formula	space group	functional	abs. cross section per particle volume (small sphere in water, 400–700 nm) [μm²/μm³]	abs. cross section per particle volume (small sphere in water, 700–1350 nm) [μm²/μm³]
SrRuSn$_{4}$	I4/mcm	DFT (r2SCAN)	10	6.7